Formula & Space group & Case & Theory & Remark & Result & experimental value \\
\hline
brookite (TiO₂) & - & - & BLYP & - & theoretical bandgap energy 2.27 eV & band gap 3.0 eV (brookite) \\
In₆Zr₅Y & Immm & - & optPBE-vdW & - & theoretical bandgap energy 0.00 eV & - \\
GaCo₂Fe & Fm-3m & (110) surface plane, slab thickness = 4.0 Å & hybrid DFT (HSE06) & - & density of states within about 0.2 eV of the Fermi energy 0.321 states/eV per atom; spin polarisation of the electronic states near the Fermi level 5.68 %; maximum local spin moment 3.221 μ_B & - \\
Nb5Mn & P4/mmm & (101) surface, 9.1 Å film & hybrid DFT (HSE06) & - & theoretical bandgap energy 0.00 eV & - \\
Sr2Ti2Bi2OF2 & I4/mmm & (100) surface, 6.1 Å film & BEEF-vdW & - & WF 3.26 eV & - \\
Ga6AlP5As2 & Cm & neutral P vacancy (site 5 of 5), 42-atom cell, from the pure elements & optPBE-vdW & doubtful: it includes the strain energy of another functional's geometry & defect formation energy 3.63 eV & - \\
VCaB₄ & P6/mmm & (11-20) surface plane, slab thickness = 4.5 Å & DFT-PBEsol & - & density of states within about 0.2 eV of the Fermi energy 0.486 states/eV per atom & - \\
GeS₂ & Fdd2 & (100) surface plane, slab thickness = 11.9 Å & DFT (r2SCAN) & doubtful: the cells may differ in a second way, such as a distortion that only some of them made, so their differences needn't come from the stated change & surface formation energy 0.41 J/m2 & - \\